Compound	Symmetry	Case	Method	Remark	Result
alpha-quartz silicon(IV) oxide	P3_221, No. 154	As-Al pair (As_Si–Al_Si), charge -1, spin 1/2, about C1 symmetry, nucleus: Al with 4 O at 1.72 to 1.75 Å, part of the defect, 3.15 Å from the atom with the most spin	r²SCAN on HSE06 geometries	this charge is never the stable one	²⁷Al quadrupolar coupling constant 3.40 MHz; atomic spin population (Voronoi partitioning) 0.001 electrons
oxygen diffusing through bulk rhodium	-	-	RPBE	the same calculation in r2SCAN missed its lab check	migration barrier of the interstitial O 1.33 eV
tungsten silicide	I4/mmm, No. 139	Ni on the Si site	LAK + defect scattering theory	not checked against measurements; only the initial slope, as a whole at.% may add far less; may not be converged with the cell's size; spin-orbit coupling would change it	average residual resistivity per at.% over crystal directions, dilute limit 173 μΩ cm per at.%
amorphous phase of InGaZnO4 (270 K/ps quench)	-	In atom (with a share of the trapped electrons; neighbours O at 2.10, 2.19, 2.19 and 2.20 Å; nearest metal In at 2.80 Å; 3.04 Å from the defect) at interstitial H (charge -1; as a hydroxyl; nearest metals Zn at 2.5 Å, In at 2.7 Å, Ga at 2.9 Å, In at 3.0 Å and In at 3.0 Å)	LAK ΔSCF on r²SCAN geometries	not checked against measurements; a learned potential made the glass; it may ionize in a larger cell; metals trap two of the electrons, and in HSE06 such forms are almost never as stable as charge +1; without the cell's charged background, about 0.2 eV higher per unit of positive charge	In 3d core-level shift (CLS) from the mean In binding energy in the pristine film -0.81 eV